Computed values

crystal; space group; case; theory; remark; highest optical phonon frequency at Γ [1/cm]
Pd2Au3In2; C2/m, #12; -; r2SCAN; without LO-TO splitting; 160
HfZr7C4P; R3m, #160; -; MACE-MPA-0 (machine-learned potential); without LO-TO splitting; 503
MgIn2HfO6; R-3, #148; -; PBEsol; without LO-TO splitting; 689
Ba2SrSn2O7; I4/mmm; -; rigid-ion Morse (force field); without LO-TO splitting; 722
Ca2MgRh2; Immm; -; r2SCAN; without LO-TO splitting; 301
C4H11NO2Te; Pmn21, #31; under 1.5 GPa pressure; PET-OMAD-S+D3(BJ) (machine-learned potential); without LO-TO splitting; 3104
Cu4Cl2IBr; I-4, #82; -; PET-OMAD-S+D3(BJ) (machine-learned potential); without LO-TO splitting; 258
NiCuAl2; Cmme, #67; -; PBEsol; without LO-TO splitting; 444